Calculated properties

crystal & space group & system & method & remark & result & expt. \\
\hline
Co$_{5}$CuAl$_{6}$ & Cmmm & - & BLYP & - & average DOS within approximately ±0.4 eV of the Fermi level 0.554 states/eV per atom; largest local spin magnetic moment μ$_{spin}$ 0.004 Bohr magnetons & - \\
(010) ordered Hg$_{0.5}$Zn$_{0.5}$S surface & Pna2$_{1}$ & 15.9 Å film & DFT (PBEsol) & - & surface formation energy 0.33 J/m² & - \\
Cs$_{2}$ZnPo$_{2}$ & C2/c & Al-for-Zn substitution (Al$_{Zn}$), 1 in 6 & HISS & doubtful & total spin moment per cell 0.500 Bohr magnetons; largest local spin magnetic moment μ$_{spin}$ 0.140 Bohr magnetons & - \\
Ca$_{2}$SF$_{2}$ & - & (11$\bar{2}$0) surface slab, about 10 Å thick (on the ordered crystal's own axes) & HSEsol & - & CBM depth below vacuum 1.24 eV & - \\
Y6N5F & C2/m & (010) surface, 5.2 Å film & HSE12s & - & average DOS within approximately ±0.2 eV of the Fermi level 0.529 states/eV per atom & - \\
CaIrO$_{3}$ & P6$_{3}$22 & N-for-O substitution (N$_{O}$), 1 in 18 & DFT (r2SCAN) & - & average DOS within approximately ±0.4 eV of the Fermi level 0.352 states/eV per atom & - \\
CaAg$_{2}$In & - & (10$\bar{1}$0) surface slab, about 8 Å thick (on the ordered crystal's own axes) & HISS & - & average DOS within approximately ±0.2 eV of the Fermi level 0.461 states/eV per atom & - \\
NbSn$_{2}$PtS$_{8}$ & P2/m & two-dimensional crystal, 1 layer & r²SCAN+D3(BJ) & - & E$_{form}$ -0.59 eV per atom & - \\
PdAl & P2$_{1}$3 & - & DFT (r2SCAN) & - & average DOS within approximately ±0.4 eV of the Fermi level 0.273 states/eV per atom & - \\
Zn2SnSiAs4 & I-42m & (100) surface, 14.2 Å film & hybrid DFT (HSE06) & - & CBM depth below vacuum 4.65 eV & - \\
(010) IrCo$_{5}$ surface & Cm & 5.1 Å film & hybrid DFT (HSE06) & - & magnetic moment 1.82 Bohr magnetons per atom & - \\
Ca3Y3AsP2S3 & Cm & - & hybrid DFT (HSE06) & - & average volume per atom 23.6 Å^3/atom & - \\
Ba$_{3}$NiRu$_{2}$Ir$_{3}$Sb$_{2}$As$_{4}$ & P1 & - & DFT (PBEsol) & - & average DOS within approximately ±0.4 eV of the Fermi level 0.585 states/eV per atom; ΔE$_{mix}$ vs. F222 Ba$_{3}$NiRu$_{2}$Ir$_{3}$As$_{6}$ and F222 Ba$_{3}$NiRu$_{2}$Ir$_{3}$Sb$_{6}$ 12.26 meV/atom & - \\
(100) Pb$_{4}$GeTe$_{5}$ surface & I4 & 15.0 Å film & DFT (r2SCAN) & - & VBM depth below vacuum 4.88 eV & - \\
ordered Sb$_{2}$S$_{0.5}$Se$_{0.5}$Te$_{2}$ & - & neutral vacancy on the Sb sublattice (V$_{Sb}$) (site 4 of 4) in a sheet, 20-atom cell, from the pure elements & DFT (PBEsol) & doubtful & ΔE$_{f}$ 1.60 eV & - \\
In$_{3}$BiTe$_{4}$ & Pmmn & Mg-for-In substitution (Mg$_{In}$) (site 2 of 2), 1 in 12 & DFT (PBEsol) & - & average DOS within approximately ±0.4 eV of the Fermi level 0.426 states/eV per atom & - \\
LaTaN$_{2}$O & Pmc2$_{1}$ & neutral vacancy on the Ta sublattice (V$_{Ta}$), 40-atom cell & optB86b-vdW & - & total spin moment per cell 4.955 Bohr magnetons; largest local spin magnetic moment μ$_{spin}$ 0.646 Bohr magnetons & - \\
Fe5Si & P4/mmm & (101) surface, 10.6 Å film & mBEEF & - & average DOS within approximately ±0.2 eV of the Fermi level 0.607 states/eV per atom; spin polarization P close to the Fermi level -46.23 %; largest local spin magnetic moment μ$_{spin}$ 2.957 Bohr magnetons & - \\
Bi$_{3}$As$_{5}$Te$_{6}$ & Pm & - & PET-OMat-S+D3(BJ) (machine-learned potential) & - & polycrystalline shear wave velocity 1.728 km s⁻¹; θ$_{D}$ from elastic constants 187.7 K & - \\
GaAlS$_{3}$ & R32 & neutral Al on the Ga site (Al$_{Ga}$), 40-atom cell & DFT (r2SCAN) & - & avg. 1NN radial relaxation around the defect (+ outward, − inward) -0.029 Å; maximum displacement of a host atom from its unrelaxed position 0.040 Å & - \\
BaAu$_{3}$Ge & - & (100) surface slab, about 12 Å thick (on the ordered crystal's own axes), with Ag for the outermost Au & DFT (PBEsol) & - & average DOS within approximately ±0.2 eV of the Fermi level 0.477 states/eV per atom & - \\
ZnNbF$_{6}$ & P312 & - & SevenNet-0 (machine-learned potential) & - & lowest q = 0 optical phonon frequency ν$_{opt}$ (minus sign if imaginary) 86.35 cm-1 & - \\
alpha-quartz GeO$_{2}$ & P3$_{1}$21 & Rh-for-Ge substitution (Rh$_{Ge}$), 16.7% Rh & hybrid DFT (HSE06) & - & calculated width of the largest electronic gap close to E$_{F}$ 2.559 eV; calculated E$_{gap}$ (HOMO-LUMO) 2.559 eV; total spin moment per cell 1 Bohr magnetons; largest local spin magnetic moment μ$_{spin}$ 0.560 Bohr magnetons & undoped GeO2 (hexagonal, quartz type, P3121): band gap = 6.6 eV \\
Ta$_{6}$C$_{5}$ & C2/m & - & hybrid DFT (HSE06) & doubtful: it includes the strain energy of another functional's geometry & E$_{form}$ -0.79 eV per atom & - \\
SrHfO$_{3}$ & Cmcm & - & r²SCAN+D3(BJ)-ATM & - & calculated width of the largest electronic gap close to E$_{F}$ 4.567 eV; calculated E$_{gap}$ (HOMO-LUMO) 4.567 eV & SrHfO3 (cubic perovskite, Pm-3m): band gap = 6.1 eV \\
Ba$_{2}$IrAgN & P4/mmm & - & hybrid DFT (HSE06) & - & average DOS within approximately ±0.4 eV of the Fermi level 0.339 states/eV per atom & - \\
(11$\bar{2}$0) CaMg$_{2}$S$_{3}$ surface & P$\bar{3}$m1 & 9.4 Å film & PBEsol+D3 & - & calculated band gap 1.85 eV & - \\
Si$_{7}$C$_{5}$Ge$_{2}$ & Imm2 & neutral vacancy on the Si sublattice (V$_{Si}$) (site 3 of 4), 28-atom cell, from the pure elements & DFT-LDA & doubtful: it includes the strain energy of another functional's geometry & ΔE$_{f}$ 1.25 eV & - \\
Na$_{2}$PbMnCl$_{6}$ & R3 & neutral vacancy on the Na sublattice (V$_{Na}$) (site 1 of 2), 30-atom cell & hybrid DFT (HSE06) & - & avg. 1NN radial relaxation around the defect (+ outward, − inward) 0.063 Å; maximum displacement of a host atom from its unrelaxed position 0.374 Å & - \\
(11$\bar{2}$0) NaLiZnTe$_{2}$ surface & P3m1 & 8.8 Å film & hybrid DFT (HSE06) & - & CBM depth below vacuum 2.82 eV & - \\
(10$\bar{1}$0) Zr$_{2}$Ni$_{4}$GaSb surface & P$\bar{3}$m1 & 10.7 Å film & mTASK & - & average DOS within approximately ±0.2 eV of the Fermi level 0.622 states/eV per atom & - \\
La$_{3}$ZnN & R$\bar{3}$c & - & SG4 & - & average DOS within approximately ±0.4 eV of the Fermi level 0.723 states/eV per atom & - \\